At the DFT-r2SCAN level, a neutral missing Au atom in monoclinic YAuBi2 [C2/m, No. 12] (32-atom cell) shows a density of states within about 0.4 eV of the Fermi level of 0.414 states/eV per atom.

At the GW (G0W0@PBEsol) level, substitutional S on the O site in rhombohedral SrZnC2O6 [R-3, No. 148] (16.7% S) shows a computed widest gap near the Fermi level of 5.298 eV and a computed gap between filled and empty levels of 5.298 eV.

According to DFT (LDA), a (110)-oriented monoclinic Na5H4F surface [C2/m, No. 12] (9.5 Å film) has an electron affinity of 1.56 eV.

According to MS-PBEl, a (100)-oriented tetragonal SrRhSn surface [P4/nmm, No. 129] (9.0 Å film) (remark: doubtful: it includes the strain energy of another functional's geometry) has a surface energy of 0.67 J/m².

At the PET-OMat-S (machine-learned potential) level, hexagonal TiCrP [P-62m, No. 189] shows an elastic constant C44 of 145.3 GPa, a Poisson's ratio (Hill average) of 0.215, a longitudinal speed of sound in a polycrystal of 8.150 km/s, a transverse speed of sound in a polycrystal of 4.909 km/s and an elastic Debye temperature of 691.6 K.

At the DD-RSH-CAM level, orthorhombic In3Ga3P4As2 [Pmm2, No. 25] shows a computed widest gap near the Fermi level of 1.266 eV and a computed gap between filled and empty levels of 1.266 eV.

At the PBE0 level, substitutional As on the S site (site 2 of 4) in triclinic In3Ga5Se4S4 [P1, No. 1] (1 in 8) shows a computed widest gap near the Fermi level of 0.792 eV and a computed gap between filled and empty levels of 0.000 eV.

At the DFT-PBEsol level, substitutional Sc on the Ti site in hexagonal Ti3Ni2Au3 [P-62m, No. 189] (1 in 9) (remark: doubtful: the average over energy may be far from the value at the Fermi level itself, and can even change the other way) shows a density of states within about 0.4 eV of the Fermi level of 0.833 states/eV per atom.

At the DFT-HSE06 level, a (11-20) film of Sc2AsSe (about 10 Å thick ({110} on the underlying cubic axes), with Lu for the outermost Sc) shows a density of states within about 0.2 eV of the Fermi level of 0.342 states/eV per atom.

According to DFT-PBEsol, monoclinic Sc3NiZn2 [P2/m, No. 10] has a volume of 17.0 Å³ per atom.

Experimentally, AlAs (zincblende, F-43m) has a bulk modulus of 77 GPa. At the DFT-r2SCAN level, wurtzite AlAs [P6_3mc, No. 186] shows a bulk modulus of 76 GPa.

According to DFT-HSE06, neutral H at an interstitial site in cubic CsMnCl3 [Pm-3m, No. 221] (30-atom cell) has a computed widest gap near the Fermi level of 2.677 eV, a computed gap between filled and empty levels of 2.677 eV, a net spin moment of the cell of 1 μB and a largest spin moment on one atom of 4.580 μB.

According to rMS-RPBEl, rhombohedral CuAlSe2 [R3m, No. 160] has a density of states within about 0.2 eV of the Fermi level of 0.063 states/eV per atom.

According to DFT-PBEsol, substitutional Fe on the vanadium site in tetragonal VW3Cr4 [P4/mmm, No. 123] (1 in 4) has a substitution energy of 1.02 eV.

According to r²SCAN+SOC, a (001)-oriented orthorhombic V2Rh3 surface [Immm, No. 71] (13.7 Å film) has a density of states within about 0.2 eV of the Fermi level of 1.030 states/eV per atom.

At the DFT-r2SCAN level, a (10-10)-oriented rhombohedral Sc4Rh2AuCu surface [R-3m, No. 166] (5.3 Å film) shows a work function of 3.39 eV.